First-principles data

[MACE-MPA-0 (machine-learned potential)] RhPt2AlGa [Cmmm], +2.4% biaxial strain in the (100) plane: strain-induced change in total energy = 10.74 meV per atom, average in-plane stress (tensile positive) = 4.982 GPa